Calculated properties

According to DFT (r2SCAN), La₆MgIn [No. 187] has a bulk modulus B_0 of 30 GPa.

At the DFT (r2SCAN) level, TiZnAl₆ [No. 123] shows a bulk modulus B_0 of 100 GPa.